r2SCAN+rVV10 gives the (0001) face of Ca2I2Te (space group R-3m) a surface energy of 0.1 J/m².
r²SCAN gives the (01-15) surface of Y3N2 (space group R-3m) a surface energy of 1.1 J/m².
r²SCAN gives the (110) surface of Ag2SiO3 (space group Cmc21) a surface energy of 0.5 J/m².
r²SCAN gives the (221) face of B2CrTa2 (space group P4/mbm) (nonmagnetic calculation) a surface energy of 3.9 J/m².